[ωB97M-V//ωB97X-D3(BJ)] gaseous AlCl3(NMe3), name: trichloro(trimethylamine)aluminium: nitrogen 2p content of the orbital containing the added electron in the fragmented negative ion = 69 %, hydrogen 1s content of the orbital containing the added electron in the fragmented negative ion = 17 %, carbon 2p content of the orbital containing the added electron in the fragmented negative ion = 8 %, rms radius of the added electron's orbital after fragmentation of the anion = 1.8 angstrom